| compound | system | theory | remark | ⁷¹Ga quadrupolar coupling constant C_Q [MHz] |
|---|---|---|---|---|
| amorphous InGaZnO4 of low density (5.53 g/cm³) | Ga atom (bonded to 4 O; 3.59 Å from the defect) at an O vacancy (charge 0; the missing O was bonded to 1 In, 1 Ga and 2 Zn; nearest metals Ga at 1.6 Å, Zn at 1.8 Å, In at 2.2 Å, Zn at 2.6 Å and Ga at 3.5 Å) | LAK on r2SCAN geometries | such values missed their lab check; a learned potential made the glass | 13.9 |